Computed values

We ran r2SCAN+D4 on (H3O)Cl3 in Cm and found that its enthalpy of formation is -0.7 eV/atom.

We ran GGA-PBE on Li2La2Co15 in R-3m and found that its enthalpy of formation is 0.0 eV/atom.

We ran optB86b-vdW on NdTe2Se in Cmcm and found that its enthalpy of formation is -1.2 eV/atom.

When Ti3Re4Ni2 in I4/mmm is calculated with r²SCAN, the enthalpy of formation is -0.4 eV/atom.